Calculated properties

Calculations on the (N_Ge–N_Ge) defect complex in diamond-cubic germanium [Fd-3m, No. 227] (at the measured lattice, charge 0, D3d symmetry, local vibrational mode: the highest of 3, shared by the defect's N and N, 2-fold degenerate) with r2SCAN meta-GGA (remark: a nearby empty level may soften the modes too much; the cell may be too small) yield a harmonic wavenumber of 563 cm-1, a harmonic wavenumber (64-site cell, one k-point) of 585 cm-1 and a harmonic wavenumber (¹⁵N in place of ¹⁴N at both of the defect's N) of 545 cm-1.
Calculations on Lu-substituted polar orthorhombic Hf0.5Zr0.5O2 with Lu on 6.25% of cation sites and 1.56% of the O sites vacant to compensate it ((111) film at -2% biaxial strain, one quasi-random Hf15Zr15Lu2O63 cell, uniform polarization reversal through the tetragonal structure) with r²SCAN+rVV10 (remark: not checked against measurements) yield a switching barrier of 42.3 meV per formula unit, an energy of the reversed state relative to the start, with the dopants left in place of 12.4 meV per formula unit, a spontaneous polarization (half the charge switched along c) of 52.7 μC/cm² and a spontaneous polarization (normal to the film) of 31.4 μC/cm².